Calculated properties

Q: What does RPA@r2SCAN give for NiAs-type BeS?
A: The formation energy from the elements is -0.82 eV/atom.
Experiment gives BeS (zincblende, F-43m) a formation enthalpy of -56 kcal/mol (298.15 K, solution calorimetry).

Q: What does DFT-PBEsol give for Ti2VMoN4 in P-6m2?
A: The formation energy from the elements is -1.31 eV/atom.

Q: What does DFT (r2SCAN) give for Ca2LiNS in #123?
A: The formation energy from the elements is -1.43 eV/atom.

Task: estimate the DFT-PBEsol result for BiBaBS4 in #12.
Answer: formation energy from the elements -0.98 eV/atom

Q: What does LAK give for GaTa6Sb in #200?
A: The formation energy from the elements is -0.12 eV/atom.

Task: estimate the DFT (LDA) result for Ti5VAl2C4 in P3m1 (remark: doubtful: it includes the strain energy of another functional's geometry).
Answer: formation energy from the elements -0.80 eV/atom

Task: estimate the DFT (LDA) result for Zr3SeS2H3Cl3 in #8 (remark: doubtful: it includes the strain energy of another functional's geometry).
Answer: formation energy from the elements -1.52 eV/atom

Task: estimate the hybrid DFT (HSE06) result for Be3ZnMg2As3H3 in #146.
Answer: formation energy from the elements -0.16 eV/atom

Q: What does SCAN give for CuNiTiMg in #216?
A: The formation energy from the elements is -0.24 eV/atom.

Task: estimate the DFT-PBEsol result for GaPd2Sc3 in #123.
Answer: formation energy from the elements -0.82 eV/atom

Task: estimate the vdW-DF2 result for RhIrNb6 in #200 (remark: doubtful: it includes the strain energy of another functional's geometry).
Answer: formation energy from the elements -0.27 eV/atom

Q: What does DFT (r2SCAN) give for IrCo7 in Fm-3m?
A: The formation energy from the elements is -0.01 eV/atom.

Task: estimate the PET-OMat-S (machine-learned potential) result for ScMn5 in F-43m (remark: not the ground state).
Answer: formation energy from the elements -0.02 eV/atom

Q: What does DFT-PBEsol give for Zn5CdSe2Te4 in #156?
A: The formation energy from the elements is -0.46 eV/atom.

Q: What does rVV10 give for Sb2SSeTe in #11?
A: The formation energy from the elements is -0.24 eV/atom.

Q: What does hybrid DFT (HSE06) give for W2TaTi2N5 in #156 (remark: doubtful: it includes the strain energy of another functional's geometry)?
A: The formation energy from the elements is -0.94 eV/atom.

Task: estimate the PET-OMAD-S (machine-learned potential) result for Ge4Si in C2/m.
Answer: formation energy from the elements 0.01 eV/atom

Task: estimate the PET-OMat-S (machine-learned potential) result for Pt5Ta in #65.
Answer: formation energy from the elements -0.56 eV/atom

Task: estimate the MS0 result for B4P2BiSb in #115.
Answer: formation energy from the elements 0.20 eV/atom

Q: What does optPBE-vdW give for AlAuHf in #187?
A: The formation energy from the elements is -0.55 eV/atom.

Q: What does DFT-PBEsol give for AlTi2 in #194?
A: The formation energy from the elements is -0.32 eV/atom.

Task: estimate the r2SCAN+D3(BJ) result for Ba2SrW2O9 in R-3m (remark: doubtful: it includes the strain energy of another functional's geometry).
Answer: formation energy from the elements -2.97 eV/atom

Task: estimate the MACE-MPA-0 (machine-learned potential) result for CdBaO2 in #62.
Answer: formation energy from the elements -1.93 eV/atom

Task: estimate the RPA@r2SCAN result for Ti3Sb in #221.
Answer: formation energy from the elements -0.40 eV/atom

Task: estimate the PET-OMAD-S (machine-learned potential) result for CdLiAs in #186.
Answer: formation energy from the elements -0.42 eV/atom

Q: What does DFT (r2SCAN) give for Ta2Ge in #140?
A: The formation energy from the elements is -0.33 eV/atom.

Q: What does DFT-PBEsol give for PdPt3Si2 in #21?
A: The formation energy from the elements is -0.74 eV/atom.

Task: estimate the DFT-PBEsol result for AgCuLa2Ca2P4 in #8.
Answer: formation energy from the elements -1.03 eV/atom

Task: estimate the DFT-PBEsol result for Al2PBi in #26.
Answer: formation energy from the elements -0.17 eV/atom

Q: What does MS1 give for ScCa2C3 in #71?
A: The formation energy from the elements is 0.22 eV/atom.

Task: estimate the r2SCAN+rVV10 result for NbZrHf2N4 in #156.
Answer: formation energy from the elements -1.84 eV/atom

Q: What does MACE-MPA-0 (machine-learned potential) give for Cu3K2RbAsP in #160?
A: The formation energy from the elements is -0.31 eV/atom.